Simulation summary

With PBEsol, we obtain for Mo2 S1 Se7 Sn2 [P3m1] (remark: doubtful: it includes the strain energy of another functional's geometry) a formation energy of -0.26 eV/atom.
Calculations on Au1 Cu1 P1 [P4/nmm] with PET-OMat-S (machine-learned potential) yield a formation energy of 0.23 eV/atom.
With PBEsol, we obtain for La1 O2 S2 Ta1 [R-3m] a formation energy of -2.21 eV/atom.
Calculations on Ba2 Se3 Te3 Zr2 [Amm2] with vdW-DF-cx (remark: doubtful: it includes the strain energy of another functional's geometry) yield a formation energy of -1.42 eV/atom.